DFT results

When a H_O center in sapphire (alumina) is calculated with DFT-r2SCAN (remark: this charge state isn't settled), the H–Al nearest-neighbour bond length for charge -2 is 1.61 Å and the displacement of H from the lattice site in charge state -2 is 1.23 Å.

We ran DFT-r2SCAN on an In atom (bonded to 5 O; 3.93 Å from the defect) at interstitial H (charge -1; as H on metal; nearest metals Zn at 1.6 Å, In at 1.9 Å, Zn at 2.7 Å, Zn at 2.8 Å and Zn at 2.8 Å) in amorphous In-Zn oxide (In:Zn = 1:2) (remark: such values missed their lab check, which had only other elements; a learned potential made the glass; the structure isn't a minimum in HSE06; usually not the lowest form at this charge; the sign means little, as η is near 1) and found that its ¹¹⁵In nuclear quadrupole coupling constant (C_Q) is -140 MHz and its quadrupole asymmetry parameter η is 0.91.

We ran RPBE at r2SCAN's lattice on the N_Si-C_Si associate in silicon (charge 0, C3v symmetry, local vibrational mode: the highest of 2, 2-fold degenerate) and found that its harmonic wavenumber for a supercell of 64 lattice sites with single-k-point sampling is 741 cm-1.

We ran LAK with a full core hole on r2SCAN geometries on an O atom (neighbours Zn at 1.96 Å (which has 4 O), Zn at 1.97 Å (4 O), Zn at 2.04 Å (4 O), In at 2.10 Å (6 O)) in indium zinc oxide (amorphous, 1 In per 3 Zn) (defect-free, quenched sample 3, 1 eV broadening, energy scale calibrated to ZnO's measured peak) (remark: such values missed their lab check; a learned potential made the glass) and found that its onset energy of the oxygen K-edge NEXAFS spectrum at the 0.25 Mb level is 531.81 eV, its normalized first moment of the O K-edge XAS spectrum over 528–548 eV is 538.59 eV, its energy position of peak 1 of 3 in the O K-edge X-ray absorption near-edge structure is 536.8 eV, its hν at the 2nd of 3 O K-edge absorption maxima is 539.1 eV and its O K-edge XAS peak energy E_peak (3rd of 3) is 545.1 eV.